Calculated properties

Within PBEsol, Ti₄AuZnC₂ [#187] (remark: without LO-TO splitting) is found to have a highest zone-center phonon of 645 cm⁻¹. Within PBEsol, MgMnBi₂S₄Br₂ [#12] (remark: not the ground state; without LO-TO splitting) is found to have a highest zone-center phonon of 314 cm⁻¹. TiNi₂Si₃ [#139] was studied in PET-OMat-S (machine-learned potential) (remark: without LO-TO splitting), where its highest zone-center phonon equals 481 cm⁻¹. Within PBEsol, LaPt₂Ga [#194] (remark: without LO-TO splitting) is found to have a highest zone-center phonon of 194 cm⁻¹. Y₆PSe₃S₂ [#12] was studied in PET-OMat-S (machine-learned potential) (remark: without LO-TO splitting), where its highest zone-center phonon equals 330 cm⁻¹. Zr₂Rh₂In [#127] was studied in PBEsol (remark: without LO-TO splitting), where its highest zone-center phonon equals 229 cm⁻¹. Within PBEsol, CdZn4SSe4 [I-4m2] (remark: without LO-TO splitting) is found to have a highest zone-center phonon of 292 cm⁻¹. CoPt₄Cu₅ [#2] was studied in EAM (force field) (remark: without LO-TO splitting), where its highest zone-center phonon equals 255 cm⁻¹. Within MACE-MPA-0 (machine-learned potential), GaTaO4 [Pbcn] (remark: without LO-TO splitting) is found to have a highest zone-center phonon of 807 cm⁻¹. CaZrO₃ [#63] was studied in PBEsol (remark: without LO-TO splitting), where its highest zone-center phonon equals 709 cm⁻¹. Within CHGNet 0.3.0 (machine-learned potential), VTlF2 [R-3m] (remark: without LO-TO splitting) is found to have a highest zone-center phonon of 361 cm⁻¹. Within PET-MAD-S 1.6 (machine-learned potential), ordered InP₀.₅Sb₀.₅ [#46] (remark: without LO-TO splitting) is found to have a highest zone-center phonon of 298 cm⁻¹. Within PBEsol, Mn₆Ge₂P [#189] (remark: doubtful: it relaxed to a cell whose proportions differ from the given one's by over 8%; without LO-TO splitting) is found to have a highest zone-center phonon of 495 cm⁻¹. Within PET-MAD-S 1.6+D3(BJ) (machine-learned potential), ordered ZrS₁.₅Se₀.₅ [#31] (remark: without LO-TO splitting) is found to have a highest zone-center phonon of 338 cm⁻¹. VMo6 [R-3m] was studied in SevenNet-l3i5 (machine-learned potential) (remark: without LO-TO splitting), where its highest zone-center phonon equals 217 cm⁻¹. Within PBEsol, ScVO₃ [#148] (remark: without LO-TO splitting) is found to have a highest zone-center phonon of 629 cm⁻¹.